Simulation summary

formula  space group  functional  volume [Å³/atom]
TaNb3As4O4  Cm  HSE06  19.9